First-principles data

Crystal	Case	Functional	Remark	Result
F_i at the TiSi(010)/Si(110) interface	1.59×10¹⁴ cm⁻²	DFT-HSE06	another sort of site lies lower; the contact is strongly strained; an idealized interface; the same calculation in r2SCAN failed its lab check	ΔE (main interface site → interstitial site in Si interior) 1.79 eV; total energy with the impurity replacing Si in the first atomic layer of Si minus that with it at the main interface site -0.08 eV; energy of an interstitial at the interface relative to the main interface site 0.00 eV; E(interstitial in TiSi bulk) − E(main interface site) 3.19 eV
Se in place of Si at the interface of PtSi(110) on Si(111)	1.3×10¹⁴ per cm²	DFT-r2SCAN	an idealized interface; this method failed its lab check	total energy with the impurity replacing Si in the first atomic layer of PtSi minus that with it at the main interface site 0.00 eV; energy difference ΔE (Si site in the bulk-like region of PtSi minus main interfacial site) 2.42 eV
CoSi2(110)/Si(110) interface with La substituted for Co	1.59×10¹⁴ cm⁻²	DFT-r2SCAN	another sort of site lies lower; the contact is strongly strained; a lone dopant may differ; an idealized interface; this method failed its lab check	energy on the substitutional site in the interior of Si relative to the main interface site 1.73 eV; total energy with the impurity replacing Si in the first atomic layer of Si minus that with it at the main interface site -1.42 eV; substitutional site energy on the Co site at the interface, relative to the main interface site 0.00 eV; energy difference ΔE (Co site in the bulk-like region of CoSi2 minus main interfacial site) 2.56 eV; energy difference ΔE (Si site in the bulk-like region of CoSi2 minus main interfacial site) 2.49 eV
O_i at the WSi2(110)/Si(111) interface	1.95×10¹⁴ cm⁻²	DFT-r2SCAN	another sort of site lies lower; the contact is strongly strained; an idealized interface; this method failed its lab check	ΔE (main interface site → interstitial site in Si interior) 0.69 eV; E_rel (substitutional, Si atomic layer 2, main interface site = 0) -0.42 eV; energy of an interstitial at the interface relative to the main interface site 0.00 eV; E(interstitial in WSi2 bulk) − E(main interface site) 5.17 eV; energy difference ΔE (W site in the bulk-like region of WSi2 minus main interfacial site) 3.82 eV